DFT results

Q: What does r2SCAN+rVV10 give for bismuth copper selenide (BiCuSe2) [Fd-3m, cubic]?
A: The formation energy from the elements is -0.23 eV atom⁻¹.
Measurements on BiCuSe2 (phase not stated) find a formation enthalpy of -105.9 kJ/mol (298 K, EMF).

Task: estimate the r2SCAN meta-GGA result for Y2SbO4(AsO4) [P2/c, monoclinic].
Answer: formation energy from the elements -2.58 eV atom⁻¹

Q: What does DFT (PBEsol) give for Mo4N2H [R3m, rhombohedral]?
A: The average volume per atom is 10.3 Å^3/atom.

Q: What does r2SCAN meta-GGA give for LaHS [P-6m2]?
A: The bulk modulus K is 82 GPa.

Task: estimate the r2SCAN meta-GGA result for Li3Cd2SiAs [P-4m2].
Answer: density ρ 4.55 g/cc, E_hull (compound itself excluded from the hull) 106 meV/atom and cohesive energy of the solid 2.42 eV atom⁻¹

Task: estimate the r2SCAN meta-GGA result for BiAsO4 [I4_1/a, tetragonal] (temperature: 300).
Answer: lattice thermal conductivity along [001] at room temperature obtained by solving the BTE with r2SCAN force constants 2.00 W/m·K

Q: What does r2SCAN+rVV10 give for SnGeTe2 [R3m] (temperature: 300)?
A: The lattice thermal conductivity along the most conductive direction at room temperature (BTE, r2SCAN) is 1.96 W/m·K, the direction-averaged phonon thermal conductivity of the isotopically pure crystal at room temperature from the Boltzmann transport equation with r2SCAN is 1.79 W/m·K, the proportion of heat-carrying phonon scattering due to four-phonon interactions in an r2SCAN BTE calculation at room temperature is 17.0 %, the mean free path above which phonons carry half of the heat at room temperature (Boltzmann transport, r²SCAN) is 7.1 nm, the r2SCAN phonon thermal conductivity in the a direction at room temperature from Boltzmann transport theory is 1.96 W/m·K and the phonon thermal conductivity along b at room temperature from r²SCAN Boltzmann transport calculations is 1.96 W/m·K.

Q: What does r2SCAN+rVV10 give for 3R-MoSe2?
A: The modulus of rigidity is 34 GPa and the Young's modulus is 83 GPa.

Q: What does r2SCAN meta-GGA give for K2CuCdSiAs3 [Pm, monoclinic]?
A: The computed Kane parameter E_p for the transition across the lowest direct bandgap is 0.00 eV.

Q: What does r2SCAN+rVV10 give for thallium aluminum selenide (TlAlSe3) [Cc, monoclinic]?
A: The magnetic moment is 0.00 μB per atom.

Task: estimate the r2SCAN meta-GGA result for zinc tantalum oxide (ZnTaO3) [P-1, triclinic].
Answer: magnetic moment 0.00 μB per atom

Q: What does r2SCAN meta-GGA give for RhGa8 [I4/mcm]?
A: The average volume per atom is 17.1 Å^3/atom.

Q: What does r2SCAN+rVV10, at 300 K with vibrations give for copper zinc manganese telluride (CuZn10Mn13Te24) [C222, orthorhombic]?
A: The phonon-corrected volume V at room temperature from the r2SCAN meta-GGA is 29.58 Å^3/atom.

Q: What does r2SCAN meta-GGA give for a (116)-oriented surface of bismuth gallium oxide (BiGa2O4) [I4_1/amd, tetragonal]?
A: The γ_surf is 0.78 J/m².

Q: What does r2SCAN+rVV10 give for Sr2ErNbO6 [C2/m] (no spin)?
A: The average volume per atom is 13.8 Å^3/atom.

Task: estimate the HSE06 hybrid DFT result for Ba2InHO3 [P4/nmm, tetragonal].
Answer: computed energy gap 3.67 eV

Task: estimate the r2SCAN+rVV10 result for gold gallium oxide (AuGaO2) [R-3m, rhombohedral].
Answer: average volume per atom 11.9 Å^3/atom

Q: What does PBEsol, with the gap widened to HSE06's give for ZnGa2SiAs4 [I-42m] (carriers: electrons)?
A: The ε_∞ (scissor-corrected to the HSE06 gap) is 10.7 and the static dielectric constant with the band gap corrected to the HSE06 value is 12.6.

Task: estimate the r2SCAN meta-GGA result for lithium vanadium oxide (LiVO3) [P2_1/c, monoclinic].
Answer: modulus of rigidity 23 GPa and Young's modulus 59 GPa

Q: What does AMSET without the carriers' screening of phonons (r2SCAN's bands fitted to HSE06's, with spin-orbit coupling) give for Ga4SnO8 [C2/m]?
A: The relative contribution of polar optical phonons to electron scattering in the pure crystal at 900 K is 98 %, the AMSET n-type PF_best/PF_worst at 900 K and the optimal doping for the best axis is 1.2, the n-type PF_max at 900 K (AMSET, best axis) is 2.7 μW/(cm K²), the electron conductivity σ_n at 900 K (10¹⁹ electrons/cm³, AMSET) is 23 S/cm and the AMSET-calculated mobility at 900 K for an electron concentration of 10¹⁹ cm⁻³ is 15 cm²/(V s).

Q: What does Meep, on r2SCAN+U with the gap of HSE06 give for tetragonal Sr2MgMoO6?
A: The 248 nm extinction ratio as a wire-grid polarizer is 30.1 dB and the wire-grid polarizer transmittance at 248 nm is 45 %.

Task: estimate the r2SCAN+rVV10 result for Mg8Ru5Os3B32 [Pmm2].
Answer: magnetic moment 0.00 μB per atom

Task: estimate the r2SCAN, from the elastic constants result for Mn7Ni4Al5 intermetallic [P4mm, tetragonal].
Answer: longitudinal sound velocity v_l (polycrystalline average) 5.83 km/s, polycrystalline shear wave velocity v_s 3.52 km/s and elastic Debye temperature 490 K

Task: estimate the r2SCAN, for the best-conducting or the mean polarisation result for K2GeH2 [P-1, triclinic].
Answer: photon energy at which the imaginary part of the interband dielectric function reaches 1 (highest-conductivity polarization or polarization average) 3.45 eV and energy ħω_pl of the lowest plasma resonance (highest-conductivity or mean polarisation) 1.61 eV